Calculated properties

filled skutterudite YRu4P12 was studied in r2SCAN meta-GGA, where its reflectance (450 nm) equals 43 %, its reflectance (550 nm) equals 43 %, its reflectance (633 nm) equals 45 % and its reflectance (650 nm) equals 45 %.